Relaxed structures from a DFT study of a free-standing (110) film of 4 cation layers cut from rutile (P42/mnm) GeO2; 2×1 cell, with 1 × (O replaced by 2 Cl) on each face per 36 Å² cell

They can include metastable forms, forms that only their symmetry keeps from distorting, and reference structures, such as a clean host or a free molecule. Many lattices were held, and may come from another functional. Learned potentials proposed many of the starting structures, and made any amorphous part.

A film (4 Cl, 16 Ge and 30 O atoms), relaxed in r2SCAN+rVV10:
50
Lattice="5.7493 0 0 0 6.2284 0 0 0 28.2" pbc="T T F"
Cl 2.856 0.011 7.007
Cl 5.732 3.12 7.563
O 2.857 3.12 8.222
Ge 2.858 0.006 9.172
O 1.376 1.193 9.365
O 4.339 1.193 9.365
Ge 1.479 3.12 9.351
Ge 4.236 3.12 9.35
O 1.376 5.048 9.361
O 4.339 5.048 9.361
Ge 5.732 0.005 9.627
O 5.731 3.122 10.505
O 2.857 3.121 10.653
O 2.856 0.003 11.321
O 5.731 0.003 11.403
O 1.41 1.909 12.523
O 4.303 1.909 12.523
Ge 2.857 3.118 12.503
Ge 5.731 3.118 12.531
O 1.41 4.327 12.527
O 4.303 4.327 12.527
Ge 1.446 0.003 12.564
Ge 4.265 0.003 12.564
O 2.856 0.005 13.787
O 5.73 0.005 13.768
O 2.856 3.115 14.415
O 5.73 3.115 14.434
Ge 1.446 3.116 15.638
Ge 4.265 3.116 15.638
Ge 2.857 0.002 15.699
Ge 5.731 0.002 15.671
O 1.41 1.21 15.679
O 4.302 1.21 15.678
O 1.41 5.021 15.676
O 4.302 5.021 15.675
O 5.73 3.117 16.799
O 2.856 3.116 16.881
O 2.857 6.227 17.549
O 5.731 6.227 17.696
Ge 5.732 3.114 18.575
Ge 1.478 0 18.85
O 1.375 1.927 18.836
O 4.338 1.927 18.837
O 1.375 4.3 18.839
O 4.338 4.3 18.84
Ge 4.236 0 18.851
Ge 2.857 3.114 19.028
O 2.856 0 19.98
Cl 5.731 0 20.638
Cl 2.855 3.111 21.193
